Mg8V5O16 (space group Cm, #8) / r²SCAN+U / formation energy -2.8 eV atom⁻¹
CaIr2O6 (space group P-31m, #162) / DFT (r2SCAN) / highest Γ-point phonon frequency without LO–TO splitting 672 1/cm / strongest IR peak intensity normalized to the sum of all IR intensities 37 % / band strength A of the most intense infrared absorption 2112 km/mol per formula unit / summed intensity of all IR-active modes per unit volume 49.60 km/mol per Å³
CdGaAsS (space group R3m, #160) / the Bethe-Salpeter equation for an X-ray absorption spectrum (on r²SCAN's bands) / BSE-calculated cross-section σ at the first peak of the sulfur K-edge NEXAFS spectrum 0.29 Mb
huntite-type cerium scandium borate / DFT (r2SCAN) / formation energy -3.3 eV atom⁻¹